[r2SCAN+rVV10] Rb2GeSe3 (C2/m, No. 12): b-axis hole mass mh,b = 1.2 m₀, hole effective mass at 2° from the normal to the ab plane = 2.0 m₀, hole effective mass at 2° from the a axis = 4.7 m₀
[r2SCAN+rVV10] TlHgRuCl6 (C2, No. 5), 99Ru Mössbauer spectrum: δIS (Ru, rel. to Ru metal) = -0.61 mm/s, eQV_zz(Ru) = 1.18 mm/s, Vzz(Ru) = 15.3 ×10²¹ V/m², asymmetry parameter η of the Ru EFG tensor = 0.56